Calculated properties

Q: What does DFT-r2SCAN give for MgCdScN (magnesium cadmium scandium nitride) [P2/m] (3 + 3 superlattice)?
A: The energy of formation is -0.04 eV per atom.

Q: What does BEEF-vdW give for Na$_{2}$RhSbSe$_{4}$ [P2$_{1}$/m] (2 + 2 superlattice)?
A: The energy of formation is -0.63 eV per atom.

Task: estimate the OFR2 result for WIr5 [Cmmm] (remark: doubtful: it includes the strain energy of another functional's geometry).
Answer: energy of formation -0.22 eV per atom

Task: estimate the DFT-PBEsol result for Ni$_{2}$TeSe$_{3}$S$_{3}$ [P31m] (1 + 1 superlattice).
Answer: energy of formation -0.16 eV per atom

Q: What does PET-OMat-S (machine-learned potential) give for Mn$_{2}$CoGa intermetallic [F$\bar{4}$3m]?
A: The energy of formation is -0.15 eV per atom.

Task: estimate the DFT-r2SCAN result for BiNbO$_{4}$ (bismuth niobium oxide) [P2/c].
Answer: energy of formation -2.34 eV per atom

Q: What does DFT-HSE06 give for NiSnSb$_{2}$ (nickel tin antimonide) [P3m1] (remark: doubtful: it includes the strain energy of another functional's geometry)?
A: The energy of formation is 0.10 eV per atom.

Q: What does DFT-PBEsol give for CsKTlGaPb$_{2}$ [Pm] (2 + 2 superlattice)?
A: The energy of formation is -0.14 eV per atom.

Task: estimate the r2SCAN+SOC result for Hf4InGaC2 [P-3m1] (3 + 3 superlattice) (remark: doubtful: it includes the strain energy of another functional's geometry).
Answer: energy of formation -0.84 eV per atom

Q: What does PET-OMat-S (machine-learned potential) give for Ir$_{3}$Ni$_{2}$ intermetallic [R$\bar{3}$m]?
A: The energy of formation is 0.03 eV per atom.

Q: What does N12 give for Pd2NiPtSi2 [P-4m2] (1 + 1 superlattice)?
A: The energy of formation is -0.80 eV per atom.

Task: estimate the DFT-r2SCAN result for Bi$_{2}$VSbO$_{8}$ [I$\bar{4}$] (1 + 1 superlattice).
Answer: energy of formation -1.78 eV per atom

Task: estimate the AM05 result for Ir$_{2}$CoNi intermetallic [I$\bar{4}$m2] (remark: doubtful: it includes the strain energy of another functional's geometry).
Answer: energy of formation 0.00 eV per atom

Task: estimate the OFR2 result for Ti$_{2}$CuAl$_{3}$ intermetallic [P$\bar{6}$m2].
Answer: energy of formation -0.36 eV per atom

Task: estimate the MS-B86bl result for ordered HfRuSi$_{0.5}$Ge$_{0.5}$ [P$\bar{6}$m2] (1 + 1 superlattice).
Answer: energy of formation -0.65 eV per atom

Q: What does SevenNet-l3i5 (machine-learned potential) give for Li$_{2}$Au$_{2}$Ni intermetallic [Pmmn] (2 + 2 superlattice)?
A: The energy of formation is -0.25 eV per atom.